First-principles data

PBE+D3 predicts that the V(Pb)⁰ defect in I4MgPb [P-3m1, no. 164] (24-atom host supercell, chemical potentials taken from the elemental phases) (remark: doubtful: it includes the strain energy of another functional's geometry) has a formation enthalpy of 3.0 eV.

DFT-LDA predicts that the V(As)⁰ defect (site 1 of 2) in As2In3Sb [P3m1, no. 156] (24-atom host supercell, chemical potentials taken from the elemental phases) (remark: doubtful: it includes the strain energy of another functional's geometry) has a formation enthalpy of 2.3 eV.

DFT (PBE) predicts that the F(i)⁰ defect in ceria (CeO2) (in the cerium-rich limit, using a cell of 24 atoms) has a formation enthalpy of 0.1 eV.

MACE-MPA-0 (machine-learned potential) gives a neutral Si vacancy in ZrSiO [P4/nmm] (24-atom cell, from the pure elements) a formation enthalpy of 0.4 eV.

DFT (PBE) gives a neutral Ru-on-Ni antisite in RuNiAl3 [I4mm] (25-atom cell, from the pure elements) (remark: doubtful: it includes the strain energy of another functional's geometry) a formation enthalpy of -0.2 eV.

DFT-LDA predicts that a neutral P vacancy in CdSnPAs [R3m] (28-atom cell, from the pure elements) (remark: doubtful: it includes the strain energy of another functional's geometry) has a formation enthalpy of 1.2 eV.

AM05 predicts that a neutral O interstitial in Cu2Al3 [P-3m1] (30-atom cell, Al-rich) (remark: doubtful: it includes the strain energy of another functional's geometry) has a formation enthalpy of -2.6 eV.

DFT (PBE) gives the V(Li)⁰ defect in body-centered cubic Li (32-atom host supercell, chemical potentials taken from the elemental phases) a formation enthalpy of 0.5 eV. Experimentally, Li (bcc, Im-3m) has a vacancy formation energy of 0.48 eV.